DFT results

Formula; Symmetry; Case; Method; Result
CoLaSb2; P4/nmm, No. 129; -; DFT (PBEsol); "D(E) averaged from about 0.4 eV below to about 0.4 eV above E_F 0.665 states/eV per atom; spin polarization ratio near the Fermi energy -4.12 %; largest atomic spin magnetic moment 0.811 Bohr magnetons"
CaCuF6; R-3, No. 148; neutral point defect H_i, 32 atoms per supercell; DFT (r2SCAN); "D(E) averaged from about 0.4 eV below to about 0.4 eV above E_F 0.225 states/eV per atom; spin polarization ratio near the Fermi energy 98.44 %; total spin moment per cell 5 Bohr magnetons; largest atomic spin magnetic moment 0.787 Bohr magnetons"
YIrAsO; P4/nmm; neutral N interstitial, 32-atom cell; hybrid DFT (HSE06); D(E) averaged from about 0.4 eV below to about 0.4 eV above E_F 0.149 states/eV per atom
purple plague (AuAl2); Fm-3m, No. 225; -; HISS; D(E) averaged from about 0.4 eV below to about 0.4 eV above E_F 0.257 states/eV per atom
MgNiP; P6_3/mmc, No. 194; point defect Se_P, on 1 of 8 sublattice sites; DFT (r2SCAN); D(E) averaged from about 0.4 eV below to about 0.4 eV above E_F 0.434 states/eV per atom
Ca2Ge2Pt; C2/m, No. 12; neutral point defect Ge_Pt, 30 atoms per supercell; hybrid DFT (HSE06); D(E) averaged from about 0.4 eV below to about 0.4 eV above E_F 0.284 states/eV per atom
As2BiLa4Sb; P2/m, No. 10; point defect Sr_La (next to 3 As, 2 Bi and 1 Sb), on 1 of 16 sublattice sites; hybrid DFT (HSE06); D(E) averaged from about 0.4 eV below to about 0.4 eV above E_F 0.235 states/eV per atom
AsGe2La4; I-42d, No. 122; point defect Ga_Ge, on 1 of 8 sublattice sites; DFT-LDA; D(E) averaged from about 0.4 eV below to about 0.4 eV above E_F 0.706 states/eV per atom
CaCu3Se3; R-3; -; DFT (r2SCAN); D(E) averaged from about 0.4 eV below to about 0.4 eV above E_F 0.623 states/eV per atom
Bi2ClO4Tm; P4/mmm, No. 123; -; DFT (PBEsol); "D(E) averaged from about 0.4 eV below to about 0.4 eV above E_F 0.642 states/eV per atom; spin polarization ratio near the Fermi energy -99.50 %; largest atomic spin magnetic moment 1.822 Bohr magnetons"
Cs2F6KNi; Fm-3m, No. 225; point defect Ba_Cs, on 1 of 8 sublattice sites; AM05; "D(E) averaged from about 0.4 eV below to about 0.4 eV above E_F 0.543 states/eV per atom; spin polarization ratio near the Fermi energy 2.51 %; total spin moment per cell 5.444 Bohr magnetons; largest atomic spin magnetic moment 1.064 Bohr magnetons"
Al3Sr2Zn; Cm, No. 8; point defect Ba_Sr (site 2 of 2), on 1 of 8 sublattice sites; N12; D(E) averaged from about 0.4 eV below to about 0.4 eV above E_F 0.471 states/eV per atom
Ag2GeLaSn; I4mm, No. 107; point defect Ga_Ge, on 1 of 5 sublattice sites; r²SCAN+D3(BJ); D(E) averaged from about 0.4 eV below to about 0.4 eV above E_F 0.282 states/eV per atom
Cd2Ge2Sr; I4/mmm, No. 139; point defect Sb_Ge, on 1 of 10 sublattice sites; hybrid DFT (HSE06); D(E) averaged from about 0.4 eV below to about 0.4 eV above E_F 0.318 states/eV per atom
YGa4Al; Pmma; -; WC; D(E) averaged from about 0.4 eV below to about 0.4 eV above E_F 0.359 states/eV per atom
molybdenum diphosphide; Cmc2_1, No. 36; point defect F_P (5-fold site), on 1 of 24 sublattice sites; vdW-DF3-opt2; D(E) averaged from about 0.4 eV below to about 0.4 eV above E_F 0.326 states/eV per atom